Calculated properties

formula & space group & system & lab value & method & remark & electron affinity (EA) [eV] \\
\hline
trigonal HgMg₃S₂Se₂ (112̄0) & #156 & t_film = 10.4 Å & - & PBEsol & - & 4.14 \\
trigonal Al₃As₂Sb (112̄0) & #156 & t_film = 8.3 Å & - & PBE & - & 4.16 \\
monoclinic MoS₂Te₂W & #8 & 2D form, 1L & - & r²SCAN+D3(BJ) & - & 3.82 \\
AlAs & - & (110)-cut slab, ~8 Å thick, outermost As replaced by Sb & - & PBE0@PBE & - & 3.75 \\
S₃SeSn₂ & - & S_Sn (q = 0) center (next to 4 S and 2 Se) in a sheet, 36-atom host supercell & - & PBE & - & 5.33 \\
4H-Ge (0001) & - & H-passivated thin film, t = 13.1 Å & - & PBE & - & 3.90 \\
TlIn2P3 & P3m1 & (11-20) surface, 4.2 Å film & - & HSEsol & - & 3.52 \\
rhombohedral BiSbSe₂Te & #160 & 2D form, 3 layers thick & - & r²SCAN+D4 & doubtful & 4.67 \\
Ga₃InSe₄ & - & Hg_In center in a sheet, 1 in every 4 substituted & - & HSE06 & doubtful & 5.41 \\
WMoSe4 & Cm & sheet, 2 layers & - & vdW-DF-C09 & doubtful & 3.99 \\
AlN₂Sc & - & (112̄0)-cut slab, t_film ≈ 8 Å, surface ∥ parent {110}_cubic, outermost Al → Ga & - & PBE & - & 3.14 \\
AlInSe₂ & - & 2D form & - & PBE & - & 4.16 \\
monoclinic AlGa₂In₃P₆ (100) & #5 & t_film = 12.0 Å & - & r2SCAN & - & 4.02 \\
trigonal O₂Sn & #164 & 2D form, 1L & O2Sn (P42/mnm): electron affinity = 4.8 eV & PBE+D3(BJ) & - & 5.76 \\
alpha-quartz GeO₂ (0001) & - & t_film = 5.7 Å & - & revTPSS & - & 5.83 \\
rhombohedral GeSeSnTe (010) & #160 & t_film = 4.2 Å & - & PBEsol & - & 3.93 \\
hexagonal GaInSe₂ & #186 & 2D form, 4 layers thick & - & LDA & doubtful & 4.65 \\
orthorhombic Ga₂InSb₃ (100) & #44 & t_film = 6.6 Å & - & HSE06 & doubtful: the step to a band edge, which was taken from another method's bands, may not hold here & 4.34 \\
tetragonal LuP₂Sc (110) & #123 & t_film = 10.9 Å & - & PBE & - & 4.21 \\
monoclinic SSeW & #8 & 2D form, 1L & - & r²SCAN+D3(BJ) & - & 3.70 \\
Cd3SeTe2 & Imm2 & (010) surface, 6.9 Å film & - & PBE & - & 3.97 \\
SnGeSeO3 & - & sheet & - & HSE06 & - & 4.31 \\
BrPTi & - & 2D form & - & HSE06 & doubtful & 3.85 \\
cristobalite-like GeSe₂ (110) & #122 & t_film = 8.2 Å & - & r2SCAN & - & 4.56 \\
Na2LiN3O6 & Imm2 & (010) surface, 15.4 Å film & - & revPBE & - & 2.61 \\
rock salt ClCs (001) & #225 & t_film = 6.9 Å & - & PBE+D3(BJ) & - & 0.98 \\
CrGeTe₃ & - & 2D form & - & LDA & - & 4.95 \\
SiGe & P3m1 & (11-20) surface, 6.0 Å film, hydrogen-capped & - & r²SCAN+SOC & - & 3.21 \\
wurtzite CdSe & P63mc & (10-10) surface, 7.4 Å film & CdSe (hexagonal, P63mc): electron affinity = 4.95 eV & PBE & - & 4.30 \\
trigonal AsIn₃P₂ (112̄0) & #156 & t_film = 8.4 Å & - & HSE06@PBE & - & 3.80 \\
rock salt ClNa (110) & #225 & t_film = 9.9 Å & ClNa (Fm-3m): electron affinity = 0.5 eV & PBEsol & - & 1.89 \\
MgTiO3 & - & (0001) film, about 9 Å thick, with Sn for the outermost Mg & - & r²SCAN+rVV10 & - & 3.03 \\